Calculated properties

## bare Mo(110) surface relative to amorphous HfO₂ with 6.7 OH nm⁻², initial uptake of MoCl5 after the inhibitor pyridine (100 Pa; a full layer wherever it stays), 10 Pa precursor partial pressure
transition-state theory on rev-vdW-DF2//r²SCAN+rVV10 (no better than guessing on published processes) results
remark: this method missed its lab check on sticking probabilities; first steps on ideal surfaces, not a film's selectivity; one patch of a glass that a learned potential made; the limits are for a further step that takes 1 s or no time; this approach missed its lab check on selectivity; uptake on HfO2 may be too high; uptake on Mo(110) may be too high
lower limit of log10 of the uptake-rate ratio Mo(110)/HfO₂ at 400 °C: -6.6
lower limit of log10 of the uptake-rate ratio Mo(110)/HfO₂ at 550 °C: -8.6
upper limit of the log10 uptake-rate ratio Mo(110)/HfO₂ at 400 °C: 0.0
upper limit of the log10 uptake-rate ratio Mo(110)/HfO₂ at 550 °C: 0.0